formula & case & theory & remark & frozen-atom removal energy (to take neutral F far away with every atom frozen) [eV] \\
\hline
surface formed when 9.4 F atoms per nm² are added to clean Ge(100) with p(2×2) dimer buckling & recoil ejection of F from the surface, outermost F atom with 1 F-Ge bond to the surface, recoil along the outward surface normal, 1.28 nm² cell, 0 K & r2SCAN+rVV10 on r2SCAN geometries & the same calculation in r2SCAN missed its lab check on differences between elements' cohesive energies & 5.00 \\